{"compound": "tetragonal Cu2CoGeTe4", "space_group": "#121", "method": "GGA-PBEsol", "remark": "not the ground state", "total magnetic moment per atom [μ_B/atom]": 0.20}
{"compound": "rhombohedral Al6C3N2", "space_group": "#166", "system": "under uniaxial strain of -0.5% in the [1-100] direction", "method": "MACE-MPA-0 (machine-learned potential)", "strain energy [meV/atom]": 0.243, "uniaxial stress (tension positive) [GPa]": -1.358}
{"compound": "orthorhombic Sr2SnSb2", "space_group": "#36", "method": "HSEsol", "computed Eg^dir [eV]": 0.744}
{"compound": "cubic Cr4SnS8", "space_group": "#216", "system": "tetrahedral spin order", "method": "HSE06", "computed Eg^dir [eV]": 0.661, "maximum spin magnetic moment on a single atom [μ_B]": 2.908}
{"compound": "AgCuSe2", "space_group": "P21/c", "method": "MACE-MPA-0 (machine-learned potential)", "isotropic shear modulus μ (Hill approximation) [GPa]": 12.52, "E_Hill [GPa]": 33.56, "Hill-averaged Poisson ratio": 0.341, "longitudinal wave speed cL in a polycrystal [km/s]": 2.839, "vt (polycrystal) [km/s]": 1.396, "elastic-constant Debye temperature TD [K]": 168.4}
{"compound": "CrFCl2", "space_group": "Immm", "method": "evGW@r²SCAN", "computed band gap Eg [eV]": 5.66}
{"compound": "hexagonal La6InPb2", "space_group": "#189", "method": "GGA-PBEsol", "E_f [eV per atom]": -0.45}
{"compound": "triclinic C2H7N3O2", "space_group": "#2", "system": "under 3 GPa pressure", "method": "HSE06+D3(BJ)", "CBM effective mass [m0]": 2.73}
{"compound": "monoclinic LuS2", "space_group": "#12", "method": "r²SCAN", "cell volume per atom [Å³/atom]": 21.6}
{"compound": "cubic K2NaFeBr6", "space_group": "#225", "method": "HSE06", "remark": "not the ground state; doubtful", "hole conductivity effective mass (directional harmonic mean) [m0]": 1.232}
{"compound": "SrBi2O4", "space_group": "C2/m", "system": "at 3 GPa", "method": "rev-vdW-DF2", "cell volume per atom [Å³/atom]": 16.8}
{"compound": "In3VO7", "space_group": "R3m", "method": "GW (G₀W₀@r²SCAN)", "computed band gap Eg [eV]": 4.23}
{"compound": "Na2CdGeO4", "space_group": "I-4", "method": "MACE-MPA-0 (machine-learned potential)", "cell volume per atom [Å³/atom]": 15.2}
{"compound": "CaY2ZrO6", "space_group": "R3", "method": "GGA-PBEsol", "E_f [eV per atom]": -3.52}
{"compound": "tetragonal NbAu2Co", "space_group": "#123", "method": "GGA-PBEsol", "density of states within about 0.2 eV of the Fermi energy [states/eV per atom]": 1.336, "Fermi-surface average of vF [10⁵ m/s]": 1.902, "spin polarization near the Fermi level [%]": 41.00, "maximum spin magnetic moment on a single atom [μ_B]": 1.105}
{"compound": "Mg4Sn3GeAs8", "space_group": "P1", "method": "HSE06", "computed Eg^dir [eV]": 1.399}
{"compound": "triclinic MnZnF4", "space_group": "#2", "method": "PET-OMat-S (machine-learned potential)", "remark": "not the ground state", "isotropic shear modulus μ (Hill approximation) [GPa]": 28.03, "E_Hill [GPa]": 75.52, "Hill-averaged Poisson ratio": 0.347, "longitudinal wave speed cL in a polycrystal [km/s]": 5.303, "vt (polycrystal) [km/s]": 2.566, "elastic-constant Debye temperature TD [K]": 367.4}
{"compound": "RbTe", "space_group": "Pbam", "system": "+2.4% uniaxial strain along [100], other dimensions held", "method": "r²SCAN", "computed Eg^dir [eV]": 1.190}
{"compound": "SrCu2GeSb2", "space_group": "P-3m1", "method": "GGA-PBEsol", "lowest optical phonon frequency at Γ (imaginary shown as negative) [cm⁻¹]": 53.71}
{"compound": "tetragonal MnSi2", "space_group": "#123", "method": "PET-OMat-S (machine-learned potential)", "E_f [eV per atom]": -0.11}
{"compound": "hexagonal HfPd2Al", "space_group": "#194", "method": "WC+SOC", "density of states within about 0.2 eV of the Fermi energy [states/eV per atom]": 0.561}
{"compound": "trigonal HfPtS3Te", "space_group": "#156", "method": "LAK", "computed band gap Eg [eV]": 0.53}
{"compound": "Mg2AlNbO6", "space_group": "Fm-3m", "method": "revTPSS", "CBM effective mass [m0]": 0.30}
{"compound": "C8H8O2Se2", "space_group": "P-1", "system": "on the lattice of C8H8O2S2", "method": "r²SCAN+D3(BJ)", "CBM effective mass [m0]": 1.41}
{"compound": "C18H10Te4", "space_group": "P-1", "method": "rVV10", "lowest optical phonon frequency at Γ (imaginary shown as negative) [cm⁻¹]": 27.17}
{"compound": "monoclinic PtV2S6", "space_group": "#12", "system": "under uniaxial strain of +2% in the [010] direction", "method": "HSE06+D3(BJ)", "computed band gap Eg [eV]": 0.00}
{"compound": "orthorhombic NaBa2Sr2B3N6", "space_group": "#69", "method": "AM05", "hole conductivity effective mass (directional harmonic mean) [m0]": 0.781}
{"compound": "monoclinic LiCdCl3", "space_group": "#12", "method": "HSE06+D3(BJ)", "computed band gap Eg [eV]": 4.86}
{"compound": "Ti3Nb4N7", "space_group": "R-3m", "system": "at 6 GPa", "method": "r²SCAN", "cell volume per atom [Å³/atom]": 10.0}
{"compound": "monoclinic Sr2Mg2ZnIn3Si4", "space_group": "#8", "method": "PET-OMat-S (machine-learned potential)", "bulk modulus K [GPa]": 46}
{"compound": "orthorhombic Pd4CdAg2", "space_group": "#71", "method": "HSE06", "computed band gap Eg [eV]": 0.00}
{"compound": "triclinic TaMo4Se10", "space_group": "#1", "method": "HSE06+D3(BJ)", "density of states within about 0.4 eV of the Fermi energy [states/eV per atom]": 0.250}